DFT results

Q: What does B2GP-PLYP-D3(BJ)//ωB97X-D3(BJ) give for the gas-phase dissociative electron attachment e⁻ + MnH2 → MnH⁻ + H (remark: not checked against measurements)?
A: The thermochemical threshold energy at 0 K is 2.22 eV.

Task: estimate the r2SCAN-D4//ωB97X-D3(BJ) result for the gas-phase dissociative electron attachment e⁻ + RhH(CO) → Rh(CO)⁻ + H (remark: not checked against measurements).
Answer: thermochemical threshold energy at 0 K 1.51 eV

Task: estimate the PBE0-D3(BJ)//ωB97X-D3(BJ) result for the gas-phase ion-pair formation e⁻ + SnCl3(NHMe) → SnCl2(NHMe)⁺ + Cl⁻ + e⁻ (remark: not checked against measurements).
Answer: thermochemical threshold energy at 0 K 7.82 eV

Q: What does B2GP-PLYP-D3(BJ)//ωB97X-D3(BJ) give for the gas-phase dissociative electron attachment e⁻ + Hdmamp → (CH3)2NCH2C(CH3)2 + OH⁻ (parent molecule: 1-dimethylamino-2-methyl-2-propanol) (remark: not checked against measurements)?
A: The thermochemical threshold energy at 0 K is 2.19 eV.

Task: estimate the PBE0-D3(BJ)//ωB97X-D3(BJ) result for the gas-phase ion-pair formation e⁻ + BMe2(OSiMe3) → BMe(OSiMe3)⁺ + CH3⁻ + e⁻ (remark: not checked against measurements).
Answer: thermochemical threshold energy at 0 K 9.38 eV

Q: What does r2SCAN-D4//ωB97X-D3(BJ) give for the gas-phase dissociative ionization e⁻ + W(CO)5(CNMe) → W(CO)4(CNMe) + CO⁺ + 2 e⁻ (CNMe: methyl isocyanide) (remark: not checked against measurements)?
A: The thermochemical threshold energy at 0 K is 15.90 eV.

Q: What does PBE0-D3(BJ)//ωB97X-D3(BJ) give for e + Sn(SiCl3)Cl3 → Cl + Sn(SiCl3)Cl2+ + 2e (dissociative ionization, gas phase) (remark: not checked against measurements)?
A: The thermochemical threshold energy at 0 K is 11.35 eV.

Q: What does r2SCAN-D4//ωB97X-D3(BJ) give for the gas-phase dissociative ionization e⁻ + TiCl(NH3) → Ti(NH3) + Cl⁺ + 2 e⁻ (remark: not checked against measurements; a ground state's spin is unsure)?
A: The thermochemical threshold energy at 0 K is 18.35 eV.

Q: What does B2GP-PLYP-D3(BJ)//ωB97X-D3(BJ) give for the ionizing collision of an electron with a free C2F3Cl molecule producing C2F3 + Cl⁺ + 2e (parent molecule: chlorotrifluoroethylene) (remark: this method's mean absolute error is over its lab check's limit)?
A: The thermochemical threshold energy at 0 K is 16.98 eV.

Task: estimate the r2SCAN-D4//ωB97X-D3(BJ) result for the gas-phase ion-pair formation e⁻ + CF2=C=CF2 → C3F3⁺ + F⁻ + e⁻ (parent molecule: tetrafluoroallene) (remark: not checked against measurements).
Answer: thermochemical threshold energy at 0 K 9.84 eV

Q: What does r2SCAN-D4//ωB97X-D3(BJ) give for the gas-phase ion-pair dissociation e⁻ + CH2Br2 → CHBr2⁺ + H⁻ + e⁻ (remark: not checked against measurements)?
A: The thermochemical threshold energy at 0 K is 11.33 eV.

Task: estimate the B2GP-PLYP-D3(BJ)//ωB97X-D3(BJ) result for the gas-phase dissociative ionization e⁻ + TaCl4(OSiMe3) → TaCl4 + OSiMe3⁺ (rearranged) + 2 e⁻ (remark: not checked against measurements).
Answer: thermochemical threshold energy at 0 K 11.08 eV